DFT-HSE06 gives Pd3B2 in R-3c a ΔE_f of -0.25 eV atom⁻¹. DFT-PBEsol gives a La3Zn2Ga(100) slab in Cmmm (5.2 Å thick film) a calculated band gap of 0.00 eV. WC gives a LiPdH(110) slab in P4/mmm (21.4 Å thick film) a DOS within ~0.2 eV of E_F of 0.143 states/eV per atom. HISS predicts that a La2CuSi(11-20) slab in R3m (8.4 Å thick film) has a calculated band gap of 0.00 eV. HISS gives Ni12AlAgCu2 in P-1 (remark: doubtful: it includes the strain energy of another functional's geometry) a ΔE_mix vs. C2/m Ni6AgCu and C2/m Ni6AlCu of 18.57 meV per atom. DFT-r2SCAN gives a neutral W interstitial in Ta2NbWC2 in P3m1 (24-atom cell) a maximum atomic displacement in the host lattice of 2.019 Å. r2SCAN+rVV10 predicts that a LiMnF4(010) slab in P21/c (11.6 Å thick film) has an E_vac − E_CBM of 5.71 eV. rev-vdW-DF2 predicts that Pt2Ag3 in R-3m has a DOS within ~0.4 eV of E_F of 0.402 states/eV per atom. DFT-PBEsol predicts that Sc2TiB6 in P6/mmm (remark: without LO-TO splitting) has a maximum zone-center phonon frequency (no LO-TO splitting) of 863 cm-1. PBEsol+DMFT gives W3Cr in Fm-3m a largest long-lived d-shell local moment in the paramagnetic state of 0.170 Bohr magnetons, an instantaneous d-shell moment (maximum over sites) of 1.899 Bohr magnetons and a quasiparticle mass renormalization of 1.117. optPBE-vdW predicts that a slab cut parallel to the (10-10) plane of Au5Ag (approximately 9 Å in thickness, {11-20}-oriented in the parent hexagonal frame, magnesium in place of the outermost gold) has a workfunction of 3.36 eV. DD-RSH-CAM predicts that a substitutional N impurity at the O site (N_{O}) (site 8 of 8) in Al2TaNbO8 in Cm (N doping level: 12.5%) has a calculated widest band gap in the vicinity of the Fermi level of 4.292 eV, a calculated HOMO-LUMO energy gap ΔE_HL of 4.292 eV, a total magnetic moment per cell of 1 Bohr magnetons and a highest spin magnetic moment among all atomic sites of 0.576 Bohr magnetons.